SrCaMgSe3 (space group C2/c) / PBEsol / formation energy: -1.7 eV per atom
Pb2HgO2Cl2 (space group C2/m) / PBEsol / formation energy: -1.0 eV per atom
PbMg3SeTe3 (space group P3m1) / HSE06 / formation energy: -0.9 eV per atom
RhInSn (space group Ima2) / optB88-vdW (remark: doubtful: it includes the strain energy of another functional's geometry) / formation energy: -0.3 eV per atom
W2TiMoSi4 (space group Pm) / HSE06 (remark: doubtful: it includes the strain energy of another functional's geometry) / formation energy: -0.3 eV per atom
TiWMoSi6 (space group Fmm2) / PBEsol / formation energy: -0.5 eV per atom
Mg3HgO4 (space group Pmm2) / r²SCAN+D3(BJ) (remark: doubtful: it includes the strain energy of another functional's geometry) / formation energy: -2.2 eV per atom
SnSi4Ge5 (space group R3m) / PET-MAD-S 1.6 (machine-learned potential) / formation energy: 0.0 eV per atom
NbV2Au3 (space group P4/mmm) / RPA@r²SCAN / formation energy: 0.0 eV per atom
GaAl3Sb3As (space group R3m) / vdW-DF3-opt1 / formation energy: -0.2 eV per atom
NaBaAgGeSe4 (space group I-4) / optB88-vdW (remark: doubtful: it includes the strain energy of another functional's geometry) / formation energy: -0.9 eV per atom
MgYScAl (space group F-43m) / OFR2 / formation energy: -0.3 eV per atom
InAlPSb (space group P2221) / mBEEF / formation energy: -0.3 eV per atom
SnGeSi8C2 (space group Cm) / WC (remark: doubtful: it includes the strain energy of another functional's geometry) / formation energy: 0.4 eV per atom
ScTiCu4GeAl (space group P4/mmm) / LDA (remark: doubtful: it includes the strain energy of another functional's geometry) / formation energy: -0.3 eV per atom
Ba2LaTaO6 (space group R-3) / vdW-DF2 / formation energy: -3.5 eV per atom
Ta2VFeCo2 (space group C2/m) / PBEsol / formation energy: -0.3 eV per atom
SrLu2Se4 (space group Fd-3m) / PBEsol / formation energy: -1.8 eV per atom
Y4Rh4Pb3Si (space group I4mm) / r²SCAN+SOC / formation energy: -0.8 eV per atom
La2AgSi (space group Fm-3m) / PET-OMAD-S (machine-learned potential) / formation energy: -0.5 eV per atom
MgPtAgIn (space group F-43m) / SG4 / formation energy: -0.4 eV per atom
Sr2Ca2Cd2As2SbP (space group Cm) / r2SCAN / formation energy: -1.1 eV per atom
InAu2Sb (space group Pmmm) / OFR2 / formation energy: -0.1 eV per atom
NaBa2AgBr6 (space group R3) / mBEEF (remark: doubtful: it includes the strain energy of another functional's geometry) / formation energy: -2.0 eV per atom